| Crystal | Space group | System | Theory | Remark | Result |
|---|---|---|---|---|---|
| zinc-blende SiGe | F-43m | B on Ge's site next to Sb on Si's site, an ordered alloy, charge 0, C3v symmetry | HSE06 at r2SCAN's lattice | - | B–Si separation averaged over 3 neighbours of the defect's boron atom (64-site supercell, single-k-point sampling) 2.079 angstrom |
| SiO2 on Si(110) | - | O atom (bonded to 2 Si at 1.61 to 1.65 Å with an angle of 145°; 4.0 Å from the defect's centre; 0.4 Å into the amorphous SiO2 from the interface) at interstitial O (charge 0; 2.0 Å into the Si from the interface) in a stack | PBEsol ΔSCF on HSE06 geometries | atoms' shifts narrowly missed their lab check; one small model of the interface | change in the same atom's O 1s binding energy on introducing the defect 0.08 eV; initial-state O 1s binding energy shift relative to the same atom in the defect-free structure 0.05 eV; O 1s ΔBE, final-state part (with defect minus without, same atom) 0.03 eV |
| RuTi | Pm-3m | Mn on Ti's site | r²SCAN | not checked against measurements; may not be converged with the cell's size | defect formation energy of dissolved Mn, chemical potentials fixed by bulk Mn and bulk Ti 1.22 eV |
| N adsorbed on clean Mo(211), coverage 8.3 nm⁻² | - | surface area of 0.97 nm² per cell | r2SCAN+rVV10 | a rebuilt layer, which a real surface needn't reach; from a provisional projection; r2SCAN+rVV10's magnetism here may be an artefact | ICOHP_avg,before of retained Mo–Mo back bonds for surface Mo that ends up bonded to 2 added N -2.43 eV; average back-bond ICOHP to Mo after surface modification (unbroken bonds, surface Mo with 2 added N) -1.69 eV |
| orthorhombic Hf0.5Zr0.5O2 between TiN(111) electrodes with 5.6 more O per nm² | - | Cl on O's site (1.5 Å into the orthorhombic Hf0.5Zr0.5O2 from the electrode's outer plane that the polarization points towards; nearest its centre are Cl at 0.0 Å, Ti at 2.4 Å and Hf at 2.4 Å) in a stack | PBEsol on r2SCAN geometries | atoms' shifts narrowly missed their lab check; one small model of the interface; the oxide has a head-to-head domain wall | defect-induced initial-state Ti 2p core-level shift for one atom 2.4 Å from the defect center -0.40 eV; defect-induced initial-state Hf 4f core-level shift for one atom 2.4 Å from the defect center 0.12 eV; defect-induced initial-state Ti 2p core-level shift for one atom 2.5 Å from the defect center -0.28 eV; defect-induced initial-state Hf 4f core-level shift for one atom 2.6 Å from the defect center -0.20 eV; defect-induced initial-state Ti 2p core-level shift for one atom 2.6 Å from the defect center -0.19 eV; defect-induced initial-state O 1s core-level shift for one atom 2.7 Å from the defect center 0.04 eV |
| hydroxylated (0001) face of La2O3 in the hexagonal phase with an areal density of 10.0 OH per nm² | - | band of the antisymmetric Hf-O stretch of O bonded to Hf and three La (mixed with the antisymmetric La-O stretch of O bonded to Hf and three La; one mode per cell) at the reacting site after the step O-H* + O-HfCl3* → (O)2HfCl2* + HCl (earlier: HfCl4 binds at O-H and loses Cl as HCl), in-plane cell area of 1.2 nm² | r2SCAN+rVV10 | such values missed their lab check in r2SCAN+rVV10; one of several forms of this termination; the product may have lower forms; less sure, as it couples to atoms that were held | harmonic wavenumber 530 cm⁻¹; vibrational wavenumber in the harmonic approximation with hydrogen exchanged for deuterium 529 cm⁻¹ |
| a-InGaZnO4 with 6.9 surface OH sites per nm² | - | band of the bend of OH bonded to Ga (one mode per cell) at the reacting site before the step O-SnMe3* + H2O → O-SnMe2(OH)* + CH4 (earlier: SnMe4 binds at O-H and loses Me as CH4), in-plane cell area of 1.2 nm² | GGA-PBEsol | not checked against measurements; one small patch, and a learned potential made the glass | absolute IR intensity A per cell (E-field perpendicular to the surface) 14 km/mol |
| otherwise H-covered GaN(0001) | - | reaction N2H4(g) + C2H5* → N2H3* + C2H6(g) (exchange with a surface group; the molecule's H atom bonds to the surface group's C atom, and the rest of the molecule stays on the surface) at a surface Ga atom, H on three top atoms in four, a neighbouring Ga bears H, 1.05 nm² cell | HSE06-D3(BJ)//r2SCAN+rVV10 | not checked against measurements; the barrier may be largely the molecule's release from another site | surface reaction barrier from the adsorbed reactant, E_act 1.58 eV; saddle-point energy relative to the separated reactants -0.37 eV; activation energy of the reverse reaction starting from the adsorbed products 0.30 eV |
| amorphous In-Ga-Zn oxide (In:Ga:Zn = 1:1:2) | - | O atom (neighbours Ga at 1.85 Å (which has 4 O), Zn at 1.99 Å (3 O), Zn at 2.07 Å (3 O), Zn at 2.10 Å (4 O); 2.45 Å from the defect) at an O vacancy (charge 0; the missing O was bonded to 1 Ga and 3 Zn; nearest metals Ga at 1.4 Å, Zn at 1.7 Å, Zn at 1.7 Å, Zn at 2.3 Å and Zn at 3.3 Å) | r2SCAN with a full core hole | such values missed their lab check; a learned potential made the glass | O K-edge absorption onset shift relative to the same atom without the defect -0.22 eV; shift in the center of gravity of the O K-edge absorption relative to the same atom without the defect -0.20 eV |
| borosilicate glass with four B to 15 Si (modelled as Si30B8O72) | - | reaction B-O + HCl → B-Cl + H-O of one molecule with one B-O bond, at one 1.37 Å bond picked for a low transition state, with the attacked B bonded to 3 O, and the leaving O to 1 B and 1 Si at an angle of 130° to the bond, at the transition state | r2SCAN+rVV10 | the glass is a bond-switching model; the attacked bond doesn't fully break | atoms-in-molecules (AIM) charge on the B undergoing attack 2.38 e; Bader effective charge of the departing O atom -1.56 e; Bader charge q of the Cl from the incoming molecule -0.65 e; atoms-in-molecules (AIM) net charge of the transferred hydrogen 0.63 e |
| CH3CH(CH3)OH* dissociation to CH3C(CH3)OH* + H* on C2H5/Ru(0001) with 4.9 C2H5 species/nm² | - | in-plane cell area 1.02 nm² | harmonic transition-state theory on RPBE//rev-vdW-DF2 | the layer has a lower arrangement that the search missed; the search may have missed a lower arrangement of the layer; may be too fast, as any rise to the separated fragments isn't counted | log10 of the reactive sticking coefficient at 300 °C, neglecting site blocking by the layer -26.2 |
| Hg-doped GaSb (F-43m, 5.5×10²⁰ cm⁻³, 3.12% of Ga sites substituted) | - | periodically arranged neutral impurities, cell dimensions from r2SCAN+rVV10 for the undoped crystal, no spin-orbit interaction | TASK on r2SCAN geometries | not checked against measurements | impurity scattering potential for holes (rms matrix element times cell volume) at q = 0.52 Å⁻¹ and 0.30 eV from the valence band edge 110 eV Å³ |
| baddeleyite-type HfO2 | - | fluorine incorporated on the oxygen sublattice adjacent to strontium incorporated on the hafnium sublattice, charge state -1, at the O site coordinated by 3 Hf at 2.04–2.14 Å | r²SCAN | such values missed their lab check, which had only other elements; the frozen core may make Hf's shifts 10 to 20% too large | initial-state Hf 4f core-level shift ΔEB with respect to the perfect crystal for the atom at 2.7 Å from the defect centre 0.03 eV; initial-state Hf 4f core-level shift ΔEB with respect to the perfect crystal for the atom at 3.1 Å from the defect centre 0.08 eV; initial-state Hf 4f core-level shift ΔEB with respect to the perfect crystal for the atom at 3.4 Å from the defect centre -0.42 eV |
| rock-salt-structured CaO with Ca-site Ba substitution (4 in 16 f.u.) | - | one SQS realization, zero-stress geometry, s.g. P1 | GGA-PBEsol | not checked against measurements | lowest non-acoustic phonon frequency at the gamma point (32-atom cell, LO-TO splitting omitted) 76 cm⁻¹; highest optical phonon frequency at q = 0 (32-atom cell, no non-analytical correction) 489 cm⁻¹ |
| 3C-SiC | F-43m | N on C's site next to interstitial H, 3C polytype, charge 0, C2v symmetry | HSE06 at r2SCAN's lattice | - | mean H–Si distance (defect H to 2 Si neighbours) 1.702 angstrom; mean N–Si distance (defect N to 2 Si neighbours) 1.854 angstrom |
| nitrogen-doped polar orthorhombic Hf0.5Zr0.5O2 (space group Pca2_1), N on 3.12% of anion sites, compensating V_O on 1.56% of O sites | - | (111) film, +2% biaxial strain, one Hf16Zr16O61N2 SQS | LDA | not checked against measurements | mean static dielectric constant at fixed strain 24.9; out-of-plane static dielectric constant at fixed strain 23.4; direction-averaged optical permittivity 5.41; ε11^S (static, a = long axis) 21.7; static relative permittivity εr along the b axis at constant strain 26.5; κ along the polar axis c (static, fixed strain) 26.6 |